When Mg₃CdF₈ (#71) is calculated with DFT-HSE06 (remark: doubtful: it includes the strain energy of another functional's geometry), the mixing energy relative to MgF₂ and CdF₂ in the P42/mnm structure is 29.17 meV atom⁻¹.